{"compound": "bilayer of α-In2Se3-type In2S3 (fourfold side down) sliding from AbBcA BaAcB to AbBcA CbBaC stacking", "system": "sites lettered from the bottom, anions in capitals", "method": "optB86b-vdW", "remark": "not checked against measurements; rough, as the gap is nearly or fully closed; a layer's own planes slip at some shifts, so it may keep its form only by symmetry", "change in the electrostatic potential step (top vacuum minus bottom vacuum) [mV]": -4.3, "out-of-plane 2D switchable polarisation (magnitude of ΔPz/2) [pC/m]": 0.019}
{"compound": "bilayer of WSSe (Se-W-S from the bottom) on MoSSe (Se-Mo-S from the bottom) sliding from AbA BaB to AbA CbC stacking", "system": "sites lettered from the bottom, anions in capitals, strained to a common lattice", "method": "HSE06-D3(BJ) on r²SCAN+rVV10 geometries", "remark": "not checked against measurements", "change in the electrostatic potential step (top vacuum minus bottom vacuum) [mV]": 10.5, "out-of-plane 2D switchable polarisation (magnitude of ΔPz/2) [pC/m]": 0.046}
{"compound": "an antiparallel bilayer of SnS2 on H-MoTe2 sliding from AbA BaC to AbA CbA stacking", "system": "sites lettered from the bottom, anions in capitals, strained to a common lattice", "method": "HSE06-D3(BJ) on r²SCAN+rVV10 geometries", "remark": "not checked against measurements", "change in the electrostatic potential step (top vacuum minus bottom vacuum) [mV]": 27.5, "out-of-plane 2D switchable polarisation (magnitude of ΔPz/2) [pC/m]": 0.122}
{"compound": "bilayer of MoSSe (Se-Mo-S from the bottom) on WSe2 sliding from AbA BcB to AbA CaC stacking", "system": "sites lettered from the bottom, anions in capitals, strained to a common lattice", "method": "HSE06-D3(BJ) on r²SCAN+rVV10 geometries", "remark": "not checked against measurements", "change in the electrostatic potential step (top vacuum minus bottom vacuum) [mV]": 78.5, "out-of-plane 2D switchable polarisation (magnitude of ΔPz/2) [pC/m]": 0.348}
{"compound": "a parallel bilayer of CdBr2 on InSe sliding from AbbA BcA to AbbA CaB stacking", "system": "sites lettered from the bottom, anions in capitals, strained to a common lattice", "method": "HSE06-D3(BJ) on r²SCAN+rVV10 geometries", "remark": "not checked against measurements", "change in the electrostatic potential step (top vacuum minus bottom vacuum) [mV]": -4.5, "out-of-plane 2D switchable polarisation (magnitude of ΔPz/2) [pC/m]": 0.020}
{"compound": "α-In2Se3 bilayer whose upper layer (4-fold side up) shifts laterally from BaCcB to CbAaC over an AbBcA lower layer (4-fold side down)", "system": "under a vertical pressure of 0.5 GPa, sites lettered from the bottom, anions in capitals", "method": "HSE06-D3(BJ) on r²SCAN+rVV10 geometries", "remark": "not checked against measurements; a layer's own planes slip at some shifts, so it may keep its form only by symmetry", "change in the electrostatic potential step (top vacuum minus bottom vacuum) [mV]": -35.0, "out-of-plane 2D switchable polarisation (magnitude of ΔPz/2) [pC/m]": 0.155}
{"compound": "an antiparallel bilayer of HfSe2 sliding from AbC AcB to AbC BaC stacking", "system": "at -4% biaxial strain, sites lettered from the bottom, anions in capitals", "method": "rev-vdW-DF2", "remark": "not checked against measurements; rough, as the gap is nearly or fully closed", "change in the electrostatic potential step (top vacuum minus bottom vacuum) [mV]": -31.1, "out-of-plane 2D switchable polarisation (magnitude of ΔPz/2) [pC/m]": 0.138}
{"compound": "bilayer of WSSe (S-W-Se from the bottom) on WSe2 sliding from AbA BcB to AbA CaC stacking", "system": "sites lettered from the bottom, anions in capitals, strained to a common lattice", "method": "HSE06-D3(BJ) on r²SCAN+rVV10 geometries", "remark": "not checked against measurements", "change in the electrostatic potential step (top vacuum minus bottom vacuum) [mV]": 103.8, "out-of-plane 2D switchable polarisation (magnitude of ΔPz/2) [pC/m]": 0.460}
{"compound": "bilayer of α-In2Se3-type Ga2S3 (fourfold side down) on α-In2Se3-type Ga2S3 (fourfold side up) sliding from AcBbA BcCaB to AcBbA CaAbC stacking", "system": "sites lettered from the bottom, anions in capitals", "method": "HSE06-D3(BJ) on r²SCAN+rVV10 geometries", "remark": "not checked against measurements", "change in the electrostatic potential step (top vacuum minus bottom vacuum) [mV]": 4.4, "out-of-plane 2D switchable polarisation (magnitude of ΔPz/2) [pC/m]": 0.019}
{"compound": "an antiparallel bilayer of PtS2 sliding from AbC AcB to AbC BaC stacking", "system": "sites lettered from the bottom, anions in capitals", "method": "HSE06-D3(BJ) on r²SCAN+rVV10 geometries", "remark": "not checked against measurements", "change in the electrostatic potential step (top vacuum minus bottom vacuum) [mV]": -183.7, "out-of-plane 2D switchable polarisation (magnitude of ΔPz/2) [pC/m]": 0.813}
{"compound": "parallel bilayer of WSi2N4 on MoSi2N4 sliding from AbBcBbA BcCaCcB to AbBcBbA CaAbAaC stacking", "system": "sites lettered from the bottom, anions in capitals, strained to a common lattice", "method": "HSE06-D3(BJ) on r²SCAN+rVV10 geometries", "remark": "not checked against measurements", "change in the electrostatic potential step (top vacuum minus bottom vacuum) [mV]": -255.6, "out-of-plane 2D switchable polarisation (magnitude of ΔPz/2) [pC/m]": 1.131}
{"compound": "a parallel bilayer of InSe sliding from AbbA BccB to AbbA CaaC stacking", "system": "at -4% biaxial strain, sites lettered from the bottom, anions in capitals", "method": "HSE06-D3(BJ) on r²SCAN+rVV10 geometries", "remark": "not checked against measurements", "change in the electrostatic potential step (top vacuum minus bottom vacuum) [mV]": 16.5, "out-of-plane 2D switchable polarisation (magnitude of ΔPz/2) [pC/m]": 0.073}